First-principles data

GeSi3O8 (C2/m), -1% biaxial strain in the (100) plane | rigid-ion Morse (force field) | energy relative to the unstrained cell: 3.266 meV/atom | mean in-plane stress, positive in tension: -6.151 GPa